formula  space group  case  functional  remark  highest-frequency Γ mode without LO–TO splitting [1/cm]  experiment
cubic Al4Sb3P  P-43m  uniaxial [111] strain of +2%  PBEsol  without LO-TO splitting  359  -
orthorhombic SnSi3  Pmn21  -  GFN1-xTB (tight binding)  without LO-TO splitting  478  -
orthorhombic Ba3HfTi2O9  Pmm2  -  SevenNet-0 (machine-learned potential)  without LO-TO splitting  697  -
HfS2  -  two-dimensional (2D) nanosheet, biaxial strain ε_∥ = +2.25%  PBE  without LO-TO splitting  304  -
trigonal Ni2CuAl  P3m1  -  PET-OMat-S (machine-learned potential)  without LO-TO splitting  322  -
rhombohedral Li2PbTeO6  R3  -  SevenNet-l3i5 (machine-learned potential)  without LO-TO splitting  646  -
monoclinic Ti3SiSe8  C2/m  -  GFN1-xTB (tight binding)  without LO-TO splitting  361  -
cubic NbZn3  Pm-3m  in the MnZn3 lattice  MACE-MPA-0 (machine-learned potential)  without LO-TO splitting  282  -
tetragonal Cd2SSe  P4/mmm  uniaxial [001] strain of +1.6%  MACE-MPA-0 (machine-learned potential)  without LO-TO splitting  173  -
Sn2TiTaO6  P4/mmm  -  MACE-MPA-0 (machine-learned potential)  without LO-TO splitting  546  -
NaCl-type SrSe  -  -  PBE+D3  without LO-TO splitting  134  zone-centre TO phonon 141 cm⁻¹
tetragonal NaCuSe  P4/nmm  ε_biax = +2.4% in the (110) plane  PET-MAD-S 1.6+D3(BJ) (machine-learned potential)  without LO-TO splitting  211  -
SnSe  -  sheet  PW91  without LO-TO splitting  195  -
hexagonal SnSiC2  P63mc  ε_biax = -2.4% in the (0001) plane  PET-OMAD-S+D3(BJ) (machine-learned potential)  without LO-TO splitting  907  -
cubic HfNiGe  F-43m  ε_biax = +2% in the (001) plane  r2SCAN  without LO-TO splitting  237  -
hexagonal HfWN2  P-6m2  -  PBEsol  without LO-TO splitting  591  -